Calculated properties

In$_2$Mo$_3$O$_{12}$ (C2/c) | r²SCAN | magnetic moment 0.0 μB per atom
Be2TeSe (Cmmm) | r²SCAN+rVV10 | magnetic moment 0.0 μB per atom